Calculated properties

crystal & space group & case & functional & result \\
\hline
Ru (elemental ruthenium) & - & +3.38% shear deformation between [0001] and [1$\bar{1}$00] & r2SCAN+D3(BJ) & lowest zone-center optical phonon frequency (negative if imaginary) 197.2 cm⁻¹ \\
monoclinic LiPSe$_{2}$ & Cc & - & DFT (PBEsol) & lowest zone-center optical phonon frequency (negative if imaginary) 73.56 cm⁻¹ \\
monoclinic Mg$_{2}$ZnCl$_{6}$ & C2/m & - & PBE+D3(BJ) & lowest zone-center optical phonon frequency (negative if imaginary) 84.43 cm⁻¹; average electronic part of the relative permittivity 3.098; isotropically averaged refractive index n(λ → ∞) 1.760 \\
TlGaBi2 & P-4m2 & - & DFT (PBEsol) & lowest zone-center optical phonon frequency (negative if imaginary) 17.70 cm⁻¹ \\
hexagonal ScInO$_{3}$ & P6$_{3}$/mmc & - & DFT (LDA) & lowest zone-center optical phonon frequency (negative if imaginary) 70.49 cm⁻¹; average electronic part of the relative permittivity 4.675; isotropically averaged refractive index n(λ → ∞) 2.162; birefringence (n$_{e}$ − n$_{o}$) -0.023 \\
rhombohedral ordered Si$_{0.5}$Sn$_{0.5}$ & R$\bar{3}$m & - & DFT (LDA) & lowest zone-center optical phonon frequency (negative if imaginary) 62.20 cm⁻¹ \\
rhombohedral Ga$_{2}$O$_{3}$ (gallium sesquioxide) & R3m & lattice parameters set to Al$_{2}$O$_{3}$ values & SevenNet-l3i5+D3(BJ) (machine-learned potential) & lowest zone-center optical phonon frequency (negative if imaginary) 133.0 cm⁻¹ \\
tetragonal HfNbC$_{2}$ & P4/mmm & (001)-plane biaxial strain: +1.5% & DFT (PBE) & lowest zone-center optical phonon frequency (negative if imaginary) 179.4 cm⁻¹ \\
In2SnO5 & Pnma & - & SevenNet-l3i5 (machine-learned potential) & lowest zone-center optical phonon frequency (negative if imaginary) -73.43 cm⁻¹ \\
MgGaScO4 & Imma & - & MACE-MPA-0+D3(BJ) (machine-learned potential) & lowest zone-center optical phonon frequency (negative if imaginary) 112.9 cm⁻¹ \\
AlN (aluminium nitride) & - & (11$\bar{2}$0) in-plane biaxial strain of +2.4%, no out-of-plane cell relaxation & DFT (PBEsol) & lowest zone-center optical phonon frequency (negative if imaginary) 231.3 cm⁻¹ \\
orthorhombic ordered TiGa$_{0.5}$Al$_{0.5}$ & Cmmm & - & DFT (PBE) & lowest zone-center optical phonon frequency (negative if imaginary) 123.5 cm⁻¹ \\
4H-carborundum & - & uniaxial strain ∥ [11$\bar{2}$0]: -2% & GFN1-xTB (tight binding) & lowest zone-center optical phonon frequency (negative if imaginary) 169.1 cm⁻¹ \\
CuSnO2 & - & sheet & RPBE & lowest zone-center optical phonon frequency (negative if imaginary) 149.1 cm⁻¹ \\
rhombohedral Ga$_{7}$P$_{5}$As$_{2}$ & R3m & - & DFT (PBE) & lowest zone-center optical phonon frequency (negative if imaginary) 39.75 cm⁻¹ \\
CuAu-I Ga$_{0.5}$Al$_{0.5}$As & - & uniaxial strain ∥ [001]: +2% & RPBE+D3 & lowest zone-center optical phonon frequency (negative if imaginary) 84.07 cm⁻¹ \\